DFT results

Task: estimate the HSE result for ScCa2SbO6 [P21/c].
Answer: lattice thermal conductivity in HSE06 at 300 K in the best direction 7.09 W/(m K)

Task: estimate the r2SCAN, quasi-harmonic to first order result for Ruddlesden–Popper Zr2Ba3O7.
Answer: mean linear thermal expansion at 300 K by r2SCAN 8.7 10⁻⁶/K, mean linear thermal expansion from 300 to 1000 K by r2SCAN 9.5 10⁻⁶/K, mean Grüneisen parameter at 300 K by r2SCAN 1.52, thermal pressure coefficient at 300 K by r2SCAN 3.31 MPa/K, thermal expansion along a at 300 K by r2SCAN 7.7 10⁻⁶/K and thermal expansion along b at 300 K by r2SCAN 7.7 10⁻⁶/K